When Cu2CrSbTe4 (R-3m) (m/n superlattice, m = 2, n = 2) is calculated with PBEsol, the mean atomic volume is 29.8 Å³/atom.